First-principles data

HISS gives an O vacancy near the interface of amorphous HfO2 on amorphous InGaZn4O7 (0.1 Å into the amorphous InGaZn4O7 from interface 2) (remark: one site in one model; shallow levels aren't counted; a lower structure may be missing) a stable charge state q for any EF in the a-InGaZn4O7 gap of 2 e.